First-principles data

formula; space group; case; theory; result
RbSnBi; P63mc, no. 186; gallium substituting for tin, 1 out of 8; r2SCAN; "a 4.585 Å; c lattice constant 13.49 Å; mean dopant–neighbour distance over the 3 closest atoms 2.840 Å; per-atom volume change ΔV/V_0 -0.704 %"
FrLiPo; P4/nmm, no. 129; -; r2SCAN; hole effective mass (harmonic mean over directions) 0.671 m_e